| compound | system | theory | remark | segregation energy from a substitutional site in bulk Mo (negative if bound) [eV] |
|---|---|---|---|---|
| Bi at the Σ7 (321)[-111] symmetric tilt grain boundary in bcc Mo | substituting on the most open Mo site, one solute atom per 0.93 nm² | r2SCAN | this method missed its lab check | -1.64 |